Computed values

According to r2SCAN, a neutral Mg vacancy (V_Mg) (next to 6 In and 2 Mg) in Ca3Mg3In8 (C2/m) (supercell size: 28 atoms, reference: pure elements) has a formation enthalpy of 0.47 eV.